{"formula": "trigonal MgZn3O4", "sg": "P3m1", "case": "(11-20) in-plane biaxial strain of -3.6%", "xc": "DFT-PBEsol", "strain component in the direction normal to (11-20) [%]": 4.362}
{"formula": "trigonal CdMgSSe", "sg": "P3m1", "case": "(11-20) in-plane biaxial strain of +1.5%", "xc": "DFT-PBE", "strain component in the direction normal to (11-20) [%]": -1.457}
{"formula": "TiSiC2", "sg": "P3m1", "case": "-1% biaxial strain in the (11-20) plane", "xc": "DFT-PBEsol", "strain component in the direction normal to (11-20) [%]": 0.749}
{"formula": "wurtzite GaN", "sg": "P63mc", "case": "(11-20) in-plane biaxial strain of +0.8%", "xc": "DFT-PBEsol", "strain component in the direction normal to (11-20) [%]": -0.492}
{"formula": "hexagonal Ag9InSn2", "sg": "P-6m2", "case": "(11-20) in-plane biaxial strain of +1.2%", "xc": "DFT-PBE", "strain component in the direction normal to (11-20) [%]": -1.585}
{"formula": "rhombohedral MgCdSTe", "sg": "R3m", "case": "(11-20) in-plane biaxial strain of +0.5%", "xc": "DFT-PBE", "strain component in the direction normal to (11-20) [%]": -0.416}
{"formula": "rhombohedral TiCrC2", "sg": "R-3m", "case": "(11-20) in-plane biaxial strain of -0.8%", "xc": "DFT-PBEsol", "strain component in the direction normal to (11-20) [%]": 0.499}
{"formula": "rhombohedral Cs4PbCl6", "sg": "R-3c", "case": "(11-20) in-plane biaxial strain of -2.4%", "xc": "DFT-PBE", "strain component in the direction normal to (11-20) [%]": 2.299}
{"formula": "trigonal In3GaAl2N6", "sg": "P3m1", "case": "(11-20) in-plane biaxial strain of +1.2%", "xc": "DFT-PBEsol", "strain component in the direction normal to (11-20) [%]": -0.890}
{"formula": "Sn2S3Se", "sg": "P3m1", "case": "-3% biaxial strain in the (11-20) plane", "xc": "PBE+D3(BJ)", "strain component in the direction normal to (11-20) [%]": 1.355}
{"formula": "hcp Au", "case": "(11-20) in-plane biaxial strain of -0.5%", "xc": "DFT-PBE", "strain component in the direction normal to (11-20) [%]": 1.060}
{"formula": "trigonal Ta2Nb3MoC6", "sg": "P3m1", "case": "(11-20) in-plane biaxial strain of -2%", "xc": "DFT-PBEsol", "strain component in the direction normal to (11-20) [%]": 1.274}
{"formula": "trigonal Hf2TiCN2", "sg": "P3m1", "case": "(11-20) in-plane biaxial strain of +1%", "xc": "DFT-PBE", "strain component in the direction normal to (11-20) [%]": -0.567}
{"formula": "4H-BaMnO3", "case": "(11-20) in-plane biaxial strain of +3%", "xc": "DFT-PBEsol", "remark": "not the ground state", "strain component in the direction normal to (11-20) [%]": -1.721}
{"formula": "trigonal WMoN2", "sg": "P-3m1", "case": "(11-20) in-plane biaxial strain of +1%", "xc": "DFT-r2SCAN", "strain component in the direction normal to (11-20) [%]": -0.774}
{"formula": "hexagonal GeSi3", "sg": "P-6m2", "case": "(11-20) in-plane biaxial strain of -0.75%", "xc": "DFT-PBEsol", "strain component in the direction normal to (11-20) [%]": 0.382}
{"formula": "A-type Y2O3", "sg": "P-3m1", "case": "(11-20) in-plane biaxial strain of +3%", "xc": "DFT-PBEsol", "strain component in the direction normal to (11-20) [%]": -2.692}
{"formula": "trigonal InGa2N2As", "sg": "P3m1", "case": "(11-20) in-plane biaxial strain of -1%", "xc": "DFT-PBEsol", "strain component in the direction normal to (11-20) [%]": 0.828}
{"formula": "wurtzite LiF", "case": "(11-20) in-plane biaxial strain of -1%", "xc": "DFT-PBEsol", "strain component in the direction normal to (11-20) [%]": 1.129}
{"formula": "rhombohedral GaFeO3", "sg": "R32", "case": "(11-20) in-plane biaxial strain of -2.4%", "xc": "DFT-PBE", "remark": "not the ground state", "strain component in the direction normal to (11-20) [%]": 2.141}
{"formula": "trigonal GeSiC2", "sg": "P3m1", "case": "(11-20) in-plane biaxial strain of +1.2%", "xc": "DFT-PBEsol", "strain component in the direction normal to (11-20) [%]": -0.376}